Computed values

r2SCAN+rVV10 run on In2GeSe4(100) surface in C2/m, No. 12, top layer half a plane of Ge, then Se finished: tensile surface stress averaged over directions = 0.2 N/m
r²SCAN run on InHf(100) surface in P4/mmm, No. 123, top layer half a plane of In, then Hf finished: tensile surface stress averaged over directions = 0.8 N/m
r²SCAN run on Ir3Co2(01-12) surface in R-3m, No. 166, top layer Ir, then Co, Ir and Co finished: tensile surface stress averaged over directions = 2.7 N/m
r²SCAN run on ZnMgLaCa(100) surface in P4mm, No. 99, top layer half a plane of MgZn, then CaLa finished: tensile surface stress averaged over directions = 0.7 N/m
r²SCAN run on PdP2(100) surface in C2/c, No. 15, top layer P, then Pd finished: tensile surface stress averaged over directions = -0.3 N/m
r²SCAN run on Ba3Al5 in P63/mmc, (0001) surface, ending in half a plane of Ba over Al finished: tensile surface stress averaged over directions = 0.3 N/m
r²SCAN run on CdGeAsP(010) surface in Cc, No. 9, top layer P, then Ge finished: tensile surface stress averaged over directions = 0.8 N/m
r²SCAN run on A15 Mo3Sn in Pm-3n, (111) surface, ending in half a plane of Mo over Sn finished: tensile surface stress averaged over directions = 3.0 N/m